r²SCAN gives the (112̄) face of Nb₂NiAs (niobium nickel arsenide) (P2₁/m, monoclinic) (without spin polarization) a work function of 4.32 eV.
r²SCAN predicts that Ba₇In₃O₂ (barium indium oxide) (I4/mmm, tetragonal) has a volume of 36.2 Å³ per atom.
r²SCAN gives BaAlBO4 (Cm) an energy of formation of -3.09 eV per atom.
r²SCAN predicts that the (011) face of UMoC₂ (uranium molybdenum carbide) (Pnma, orthorhombic) has a work function of 2.46 eV.